DFT results

Task: estimate the PET-MAD-S 1.6 (machine-learned potential) result for Hg2Zn3SeTe4 (space group Cm).
Answer: cell volume per atom 30.0 Å³ per atom

Task: estimate the DFT-PBEsol result for the Tl2CdGeS4(001) surface (space group I-42m) (thickness t = 9.7 Å).
Answer: work function 5.40 eV